1. cubic ScMnRh$_{2}$ [Fm$\bar{3}$m]: PBE largest atomic moment 3.69 μB, magnetisation 0.82 T, size of the spin polarisation at Fermi level 62 %, lead of parallel spins over the best other order 5 meV per magnetic atom
2. cubic RhTiTe [F$\bar{4}$3m]: PBE largest atomic moment 0.77 μB, magnetisation 0.19 T, size of the spin polarisation at Fermi level 90 %, lead of parallel spins over the best other order 62 meV per magnetic atom
3. tetragonal USbN [P4/nmm]: r2SCAN+rVV10 (remark: the magnetic order is undecided) largest atomic moment 1.57 μB, magnetisation 0.00 T, size of the spin polarisation at Fermi level 0.0 %, lead of parallel spins over the best other order -4 meV per magnetic atom
4. tetragonal CsMn$_{4}$SbP$_{2}$ [P4mm]: r2SCAN+rVV10 largest atomic moment 3.82 μB, magnetisation 0.00 T, size of the spin polarisation at Fermi level 0.0 %, lead of parallel spins over the best other order -295 meV per magnetic atom
5. Cd2Mn3O8 [C2/m]: PBEsol largest atomic moment 2.40 μB, magnetisation 0.24 T, lead of parallel spins over the best other order -6 meV per magnetic atom
6. hexagonal TiVS$_{2}$ [P6$_{3}$/mmc]: r2SCAN largest atomic moment 2.06 μB, magnetisation 0.00 T, size of the spin polarisation at Fermi level 0.0 %, lead of parallel spins over the best other order -421.2 meV per magnetic atom
7. Nb4VS8 [P63/mmc]: PBEsol (remark: the magnetic order is undecided) largest atomic moment 1.40 μB, magnetisation 0.08 T, size of the spin polarisation at Fermi level 33 %, lead of parallel spins over the best other order 1 meV per magnetic atom
8. tetragonal Cr$_{2}$SiO$_{6}$ [P4$_{2}$/mnm]: r2SCAN largest atomic moment 1.82 μB, magnetisation 0.58 T, size of the spin polarisation at Fermi level 100 %, lead of parallel spins over the best other order 7 meV per magnetic atom
9. orthorhombic MgMn$_{6}$In$_{4}$Ge$_{2}$ [Amm2]: r2SCAN largest atomic moment 3.51 μB, magnetisation 0.00 T, size of the spin polarisation at Fermi level 0.0 %, lead of parallel spins over the best other order -55 meV per magnetic atom
10. Mg7Fe4O8(OH)10 [P-3m1]: r2SCAN+rVV10 largest atomic moment 3.51 μB, magnetisation 0.00 T, lead of parallel spins over the best other order -289 meV per magnetic atom
11. orthorhombic Na$_{2}$MnN$_{2}$ [Ibam]: r2SCAN largest atomic moment 1.70 μB, magnetisation 0.00 T, lead of parallel spins over the best other order -316 meV per magnetic atom
12. orthorhombic Mn$_{2}$Fe$_{2}$O$_{5}$ [Cmcm]: r2SCAN+rVV10 largest atomic moment 3.98 μB, magnetisation 0.00 T, size of the spin polarisation at Fermi level 100 %, lead of parallel spins over the best other order -133 meV per magnetic atom